HSE06@PBE predicts that Ga4AlP5 (Cm) ((001) plane strained biaxially by +2%) has a calculated minimum direct band gap of 2.284 eV.
WC predicts that HgCd3S3Se (P3m1) has a cell volume per atom of 26.0 Å^3/atom.